Simulation summary

Q: What does TASK give for a sheet of O3-NiO2 (3 layers thick)?
A: The electron effective mass m* is 0.97 m0.

Task: estimate the DFT-LDA result for tetragonal Al2SiSe (I-42d, #122).
Answer: electron effective mass m* 0.35 m0

Task: estimate the r2SCAN meta-GGA result for orthorhombic HgZn2SSe2 (Imm2, #44).
Answer: electron effective mass m* 0.09 m0

Task: estimate the vdW-DF-cx result for a sheet of InGaS2 (P63mc) (2 layers).
Answer: electron effective mass m* 0.21 m0

Q: What does r2SCAN meta-GGA give for tetragonal NaTaN2 (I-42d, #122)?
A: The electron effective mass m* is 0.71 m0.

Task: estimate the DFT (PBEsol) result for monoclinic Sc4Te5Se (C2, #5) (remark: doubtful: the gap is so narrow that the bands may be inverted).
Answer: electron effective mass m* 0.63 m0

Q: What does WC+SOC give for Mg4Te3S (Amm2)?
A: The electron effective mass m* is 0.23 m0.

Task: estimate the GLLB-SC result for cubic Sr4Te3S (Pm-3m, #221).
Answer: electron effective mass m* 0.37 m0

Task: estimate the r2SCAN meta-GGA result for orthorhombic KCd2F5 (Immm, #71).
Answer: electron effective mass m* 0.49 m0

Task: estimate the TASK result for tetragonal K2NaNbSe4 (I-42m, #121).
Answer: electron effective mass m* 1.07 m0

Q: What does r2SCAN+rVV10 give for trigonal BaSbAsO6 (P312, #149)?
A: The electron effective mass m* is 0.44 m0.

Q: What does HISS give for tetragonal Mg2Hg4MnZnTe8 (I-42m, #121)?
A: The electron effective mass m* is 0.10 m0.